DFT results

According to DFT-HSE06, the ordered YTe0.5Se0.5(11-20) surface (P6_3/mmc, hexagonal) (film 10.2 angstroms in thickness) has a work function of 2.75 eV. At the DFT-PBEsol level, a neutral Sc-on-Sb antisite (Sc_Sb) in Ba2Sc2Sb2P (I4/mmm, tetragonal) (calculated in a cell of 35 atoms) shows a density of states within about 0.4 eV of the Fermi level of 0.895 states/eV per atom. At the DFT-PBEsol level, the EuAl2Ge2(11-20) surface (P-3m1, trigonal) (film 8.4 angstroms in thickness) shows a surface energy of 0.98 J/m2. At the DFT-HSE06 level, the BaFe2Si2(101) surface (I4/mmm, tetragonal) (film 7.6 angstroms in thickness) shows a density of states within about 0.2 eV of the Fermi level of 0.222 states/eV per atom, a spin polarisation near the Fermi level of 11.79 % and a largest spin moment on one atom of 2.958 μB. According to DFT-r2SCAN, ordered Cd0.2Zn0.8Te (Cm, monoclinic) has a mean electron mass of 0.11 m_e. According to HSE12s, La2Rh3Au (R-3m, rhombohedral) has a density of states within about 0.4 eV of the Fermi level of 0.541 states/eV per atom. According to SevenNet-0 (machine-learned potential), the neutral O self-interstitial (O_i) in anatase-type SnO2 (Sn-rich environment, 30 atoms per supercell) has a defect formation energy of 4.46 eV. According to r2SCAN+rVV10, the Ir3Rh(0001) surface (P6_3/mmc, hexagonal) (film 11.0 angstroms in thickness) has a work function of 5.65 eV. At the DFT-r2SCAN level, the RhAl8(100) surface (I4/mmm, tetragonal) (film 8.4 angstroms in thickness) shows a work function of 4.00 eV. At the DFT-r2SCAN level, the (110) surface of RuWO5 (Amm2) (4.0 Å film) (remark: doubtful: a missing or small moment may come from starting with too little spin, or none) shows an electron affinity of 6.98 eV. According to DFT-PBEsol, Zn4Cu3Ag (R-3m, rhombohedral) has a calculated band gap of 0.00 eV. According to MACE-MPA-0 (machine-learned potential), Ca3InO (P6_3/mmc, hexagonal) has a lowest optical phonon at the zone centre (negative if imaginary) of 29.81 cm⁻¹. At the DFT (LDA) level, rhombohedral LaNiO3 shows a density of states within about 0.4 eV of the Fermi level of 0.490 states/eV per atom. At the vdW-DF2 level, the Tc2P3(100) surface (C2/m, monoclinic) (film 20.4 angstroms in thickness) shows a density of states within about 0.2 eV of the Fermi level of 0.395 states/eV per atom. At the DFT-r2SCAN level, a neutral Ir-site vacancy (V_Ir) in Ti3Ir (Immm, orthorhombic) (calculated in a cell of 36 atoms) shows a density of states within about 0.4 eV of the Fermi level of 0.993 states/eV per atom. At the HSE03 level, the Ba2AuP(110) surface (Fm-3m, cubic) (film 13.8 angstroms in thickness) shows an electron affinity of 2.32 eV. At the DFT-r2SCAN level, the Ta2MoSi2(100) surface (P4/mbm, tetragonal) (film 6.5 angstroms in thickness) (remark: doubtful: the gap is so narrow that the bands may be crossed or inverted) shows a calculated smallest direct gap of 0.326 eV. At the DFT-HSE06 level, Sb substituting for P (Sb_P) in KAg2PSe4 (I-42m, tetragonal) (site fraction 1/4) shows a calculated widest gap near the Fermi level of 1.289 eV and a calculated gap between filled and empty levels of 1.289 eV. At the DFT-PBEsol level, a neutral Ga-site vacancy (V_Ga) (5-fold site) in Y2Au4ZnGa3 (P-4m2, tetragonal) (calculated in a cell of 30 atoms) shows a density of states within about 0.4 eV of the Fermi level of 0.504 states/eV per atom. According to DFT-r2SCAN, Te substituting for Se (Te_Se) (site 2 of 2) in Ag2CdSnSSe3 (Cm, monoclinic) (site fraction 1/12) has a substitution energy of 0.41 eV. According to rVV10, Ag2CuAl2 (Fmmm) has a lattice constant a of 4.094 Å, a lattice constant b of 4.082 Å, a lattice constant c of 19.39 Å, a density of 6.830 g/cm³, a mean distance to the nearest neighbour of 2.794 Å and a mean distance from Al to its 8 nearest neighbours of 2.847 Å. According to DFT-r2SCAN, the (100) surface of HfRu2Si2 (I4/mmm) (4.0 Å film) has a work function of 4.82 eV. According to DFT-PBEsol, ordered W0.25Mo0.75C (Pmn2_1, orthorhombic) has a calculated band gap of 0.00 eV. According to optB88-vdW, Cl substituting for S (Cl_S) (site 3 of 4) in PtSTe (Pm, monoclinic) (site fraction 1/16) has a density of states within about 0.4 eV of the Fermi level of 0.344 states/eV per atom. At the MACE-MPA-0+D3(BJ) (machine-learned potential) level, Y4Cu4O4Se3S (I4mm, tetragonal) shows a bulk modulus of 76 GPa. At the HISS level, the BaScAgS2Se(110) surface (Cmcm, orthorhombic) (film 11.5 angstroms in thickness) shows a calculated smallest direct gap of 2.910 eV. According to DFT-PBEsol, the AuCu2In4(100) surface (C2/m, monoclinic) (film 3.6 angstroms in thickness) has a density of states within about 0.2 eV of the Fermi level of 0.540 states/eV per atom. At the DFT-r2SCAN level, a Li substitutional (Li_Ag) in hcp Ag (6.25% Li-doped) shows a lattice constant a of 2.892 Å, a lattice constant c of 4.739 Å, a mean distance from the doped site to its 12 nearest neighbours of 2.880 Å and a change in volume per atom of -1.024 %. According to DFT-HSE06, PbCd2Se3 (C2/c, monoclinic) has a shortest distance between two atoms of 2.761 Å. At the DFT-PBEsol level, a (001)-oriented slab of SrMg2Ag (approx. thickness 13 Å, Cd instead of the outermost Mg) shows a work function of 3.62 eV. According to DFT-HSE06, MgCoO3 (R-3, rhombohedral) has a calculated band gap of 2.40 eV. According to DFT-r2SCAN, a neutral Mn-site vacancy (V_Mn) in Cs2NaMnH6 (P-3m1, trigonal) (60-atom cell, chemical potentials of the pure elements) has a defect formation energy of 1.75 eV.